wurtzite ZnSe (space group P63mc), Zr substituting for Zn, 1 in 24 / revPBE0 (remark: doubtful) / M_tot per cell: 2 μB
MgZn6S6Se (space group R3m), neutral Zn vacancy (site 6 of 6), 42-atom cell / PBEsol (remark: doubtful: the moment doesn't fit the electron count, so bands are partly filled on this k-mesh) / M_tot per cell: 0.813 μB / maximum atom-resolved spin moment: 0.111 μB
Ba2VN3 (barium vanadium nitride) (space group Cmcm, No. 63), v_{Ba}^{0}, 36-atom cell / LDA / M_tot per cell: 1.999 μB / maximum atom-resolved spin moment: 0.337 μB
ordered Cs0.2Rb0.8I (space group R-3m, No. 166), Ba_{Rb} (site 2 of 2), 1 in 12 / HSE06 (remark: doubtful) / M_tot per cell: 0.500 μB / maximum atom-resolved spin moment: 0.112 μB
InGa3P2Sb2 (space group R3m), neutral Sb vacancy (next to 1 Ga and 3 In), 32-atom cell / PBEsol (remark: doubtful: the moment doesn't fit the electron count, so bands are partly filled on this k-mesh) / M_tot per cell: 0.652 μB / maximum atom-resolved spin moment: 0.071 μB
TiO2-II (space group Pbcn), As substituting for O, 1 in 32 / TASK / M_tot per cell: 1 μB / maximum atom-resolved spin moment: 0.550 μB
NiSO4 (space group Cmcm), neutral S vacancy, 48-atom cell / PBEsol (remark: not the ground state) / M_tot per cell: 16 μB / maximum atom-resolved spin moment: 1.665 μB
EuCl2 (europium chloride) (space group Pnma, No. 62), Li_{i}^{0}, 24-atom cell / r2SCAN / M_tot per cell: 57 μB / maximum atom-resolved spin moment: 7.022 μB